First-principles data

Compound, Space group, Theory, Wavelength (dip in reflectance) [nm], Reflectance (dip in reflectance) [%]
SrPdAl6, P4/mmm, DFT (r2SCAN), 660, 49
AlLa₆Se₅, C2/m, r2SCAN+rVV10, 420, 17